Crystal & Space group & Method & Remark & Result & experimental value \\
\hline
Ba4SrAg2 & P21/m & r²SCAN & - & saturation magnetization 0.020 T; DOS spin polarization at E$_{F}$ -10 % & - \\
CaCuZnGa$_{2}$ intermetallic & I$\bar{4}$m2, no. 119 & r²SCAN & - & mean Bader atomic volume of calcium 14.2 Å^3; mean Bader atomic volume of copper 17.5 Å^3; mean Bader atomic volume of zinc 17.4 Å^3; mean Bader atomic volume of gallium 20.9 Å^3 & - \\
gold tin antimonide (Au$_{3}$SnSb$_{3}$) & P$\bar{1}$, no. 2 & r2SCAN+rVV10 & - & Fermi-level DOS projected onto Au 5d orbitals (per eV per Au atom) 0.10; Fermi-level DOS projected onto Sn 5s orbitals (per eV per Sn atom) 0.077; Fermi-level DOS projected onto Sn 5p orbitals (per eV per Sn atom) 0.33; Fermi-level DOS projected onto Sb 5s orbitals (per eV per Sb atom) 0.045; Fermi-level DOS projected onto Sb 5p orbitals (per eV per Sb atom) 0.52 & - \\
sodium lanthanum cerium sulfide (Na$_{4}$La$_{3}$CeS$_{8}$) & R$\bar{3}$m, no. 166 & r2SCAN+rVV10 & - & heat of formation -2.12 eV atom⁻¹ & - \\
calcium zirconium oxide (CaZrO$_{3}$) & I4/mcm, no. 140 & r²SCAN & - & heat of formation -3.52 eV atom⁻¹ & CaZrO3 (Pnma): formation enthalpy = -1766.9 kJ/mol, or -3.6625 eV/atom (298 K) \\
nickel cobalt vanadium oxide (Ni$_{2}$CoV$_{2}$O$_{8}$) & Cmce, no. 64 & HSE06 & - & computed band gap 3.35 eV & - \\
cerium iron germanide (CeFeGe$_{3}$) & I4mm, no. 107 & r²SCAN & - & average net Bader charge per Ce atom 1.49 e; average net Bader charge per Fe atom -0.21 e; average net Bader charge per Ge atom -0.43 e & - \\
AuSeBr & Pnma, no. 62 & r2SCAN+rVV10 & - & electron effective mass m* 0.58 m₀ & - \\
V10Si6B & P-31m & r²SCAN & metallic, and in good metals electrons carry most of the heat & Pugh's ratio B/G 1.45; P-wave velocity V$_{P}$ 8.68 km/s; v$_{t}$ 5.20 km/s; v$_{m}$ 5.75 km/s; Debye temp. 740 K; minimum phonon thermal conductivity 2.0 W/m-K & - \\
La5SbS4 & I4/mmm & r2SCAN+rVV10 & - & maximum ρλ over the transport axes 23.6 ×10⁻¹⁶ Ω m² & - \\
cerium palladium silicide (Ce$_{2}$PdSi$_{3}$) & P6/mmm, no. 191 & r²SCAN & - & nearest-neighbour Si–Si distance 2.35 Å; distance between the nearest palladium and silicon atoms 2.41 Å; distance between the nearest cerium and silicon atoms 3.18 Å; distance between the nearest cerium and palladium atoms 3.20 Å & - \\
cesium sodium titanium oxide (CsNa$_{3}$TiO$_{4}$) & P$\bar{1}$, no. 2 & r2SCAN shifted to the HSE06 gap & - & zero-frequency electronic refractive index 1.72; electronic dielectric constant 2.95; RI at 589 nm 1.75; Δn (long-wavelength limit) 0.014; birefringence value (Δn) at λ = 589 nm 0.015; Abbe number 35 & - \\